Crystal; Case; Theory; Remark; Result
Ir(111) with one fcc-bound O atom per four top-layer Ir atoms (2×2 periodicity); "N atom (bonded to H and 2 Si; donating an H bond to O) of intact adsorbed SiMe3(NHSiMe3), coverage = 0.98/nm2"; r2SCAN ΔSCF on r2SCAN+rVV10 geometries; its lab check passed, but had no case like this; N 1s BE (vs. EF, one-point calibration to experiment) 396.83 eV
amorphous Si₃N₄ (NH₂: 4.3 nm⁻², NH: 4.3 nm⁻²); "surface N atom (bonded to 3 Si, and to Hf of the adsorbate; 2.1 Å below the adsorbate-free surface's top heavy atom) beside the adsorbed product of the step N-H* + HfCl4 → N-HfCl3* + HCl, coverage = 0.86/nm2"; r2SCAN ΔSCF on r2SCAN+rVV10 geometries; "its lab check passed, but had no case like this; one small patch, and a learned potential made the glass; the surface is metastable, as it has a lower form; the product may have lower forms"; "N 1s core-electron binding energy (CEBE) from the adsorbate-free substrate's vacuum level on a scale anchored to one measured line 401.70 eV; N 1s chemical shift referenced to the substrate's own N 1s line 0.68 eV; initial-state part of BE(N 1s) − BE(substrate N 1s) 0.89 eV; final-state term of ΔEB(N 1s) relative to the substrate peak -0.21 eV"
α-cristobalite SiO₂(101) surface with 4.9 single silanol groups per nm²; "N atom (in C8H19N2OW; bonded to C and W; one of 2 alike) of the adsorbed product of the step O-W(NtBu)2(NMe2)* + H2O → O-W(NtBu)2(OH)* + HNMe2 (earlier: W(NtBu)2(NMe2)2 binds at O-H and loses NMe2 as HNMe2), coverage = 0.61/nm2"; PBEsol ΔSCF on r2SCAN+rVV10 geometries; "its lab check passed, but had no case like this; the product may have lower forms"; N 1s core-electron binding energy (CEBE) from the adsorbate-free substrate's vacuum level on a scale anchored to one measured line 402.82 eV
adsorbate-free Mo(110); "N atom (in C6H6N; bonded to H and C, and to 2 Mo of the surface) of the adsorbed product of the step aniline → NHPh* + H* (aniline dissociates at a bond to H), coverage = 0.89/nm2"; PBEsol ΔSCF on r2SCAN+rVV10 geometries; "its lab check passed, but had no case like this; the product may have lower forms"; N 1s BE (vs. EF, one-point calibration to experiment) 398.63 eV